First-principles data

am-Al₂O₃ with a surface F concentration of 7.2 at./nm², Cl atom (bonded to Si) of intact adsorbed SiH2Cl2, coverage 0.90 × 10¹⁴ cm⁻² by r²SCAN ΔSCF on r²SCAN+rVV10 geometries (remark: not checked against measurements; one small patch, and a learned potential made the glass; the surface is metastable, as it has a lower form) → core-level Cl 2p3/2 binding-energy shift (relative to Cl bonded to Si in gaseous SiH2Cl2) 0.12 eV, initial-state part of the Cl 2p3/2 shift (relative to Cl bonded to Si in gaseous SiH2Cl2) 0.83 eV, final-state (screening) part of the Cl 2p3/2 shift (relative to Cl bonded to Si in gaseous SiH2Cl2) -0.71 eV
bare NiAl(110), Cl atom (bonded to Al, and to Al of the surface; one of 2 alike) of intact adsorbed AlCl3, coverage 1.08 per nm² by PBEsol ΔSCF on r²SCAN+rVV10 geometries (remark: not checked against measurements) → core-level Cl 2p3/2 binding-energy shift (relative to Cl bonded to Al in gaseous AlCl3, after adding the adsorbate-free surface's work function) -2.69 eV
clean m-HfO₂(1̄11), Cl atom (in Cl2Hf; bonded to Hf, and to Hf of the surface) of the adsorbed product of the step HfCl3* → HfCl2* + Cl* (earlier: HfCl4 dissociates at its bond to Cl), coverage 0.76 × 10¹⁴ cm⁻² by PBEsol ΔSCF on r²SCAN+rVV10 geometries (remark: not checked against measurements; the product may have lower forms) → core-level Cl 2p3/2 binding-energy shift (relative to Cl bonded to Hf in gaseous HfCl4) -2.33 eV
α-cristobalite SiO2(101) with 4.9 single silanols per nm², Cl atom (in AlCl2; bonded to Al; accepting an H bond from O; one of 2 alike) of the adsorbed product of the step O-H* + AlCl3 → O-AlCl2* + HCl, coverage 0.61 per nm² by r²SCAN ΔSCF on r²SCAN+rVV10 geometries (remark: not checked against measurements; the product may have lower forms) → core-level Cl 2p3/2 binding-energy shift (relative to Cl bonded to Al in gaseous AlCl3) -1.31 eV, initial-state part of the Cl 2p3/2 shift (relative to Cl bonded to Al in gaseous AlCl3) -0.66 eV, final-state (screening) part of the Cl 2p3/2 shift (relative to Cl bonded to Al in gaseous AlCl3) -0.65 eV
hydroxylated MgO(111), with 13.1 bridging OH per nm², Cl atom (bonded to Al; accepting 2 H bonds from O) of intact adsorbed AlMe2Cl, coverage 1.09 per nm² by HSE06 ΔSCF on r²SCAN+rVV10 geometries (remark: not checked against measurements) → core-level Cl 2p3/2 binding-energy shift (relative to Cl bonded to Al in gaseous AlMe2Cl) -3.60 eV
bare Si(111), with adatoms and rest atoms (2×2), Cl atom (in Cl3Hf; bonded to Hf; one of 3 alike) of reacted HfCl4 (split into Cl3Hf (on Si) and Cl (on Si)), coverage 0.65 × 10¹⁴ cm⁻² by PBEsol ΔSCF on r²SCAN+rVV10 geometries (remark: not checked against measurements; the real surface's full reconstruction is left out; other products may be lower) → core-level Cl 2p3/2 binding-energy shift (relative to Cl bonded to Hf in gaseous HfCl4) -2.72 eV
clean W(110) surface, Cl atom (in ClMoO2; bonded to Mo, and to W of the surface) of reacted MoO2Cl2 (split into ClMoO2 (on W) and Cl (on W)), coverage 0.88 × 10¹⁴ cm⁻² by r²SCAN ΔSCF on r²SCAN+rVV10 geometries (remark: not checked against measurements; other products may be lower) → core-level Cl 2p3/2 binding-energy shift (relative to Cl bonded to Mo in gaseous MoO2Cl2, after adding the adsorbate-free surface's work function) -2.77 eV, initial-state part of the Cl 2p3/2 shift (relative to Cl bonded to Mo in gaseous MoO2Cl2, after adding the adsorbate-free surface's work function) -0.14 eV, final-state (screening) part of the Cl 2p3/2 shift (relative to Cl bonded to Mo in gaseous MoO2Cl2, after adding the adsorbate-free surface's work function) -2.63 eV
clean Ru(0001) surface, Cl atom (bonded to W, and to Ru of the surface; one of 2 alike) of intact adsorbed WCl5, coverage 0.99 × 10¹⁴ cm⁻² by PBEsol ΔSCF on r²SCAN+rVV10 geometries (remark: not checked against measurements; at best metastable, as a reacted form is lower) → core-level Cl 2p3/2 binding-energy shift (relative to Cl bonded to H in gaseous HCl, after adding the adsorbate-free surface's work function) -3.26 eV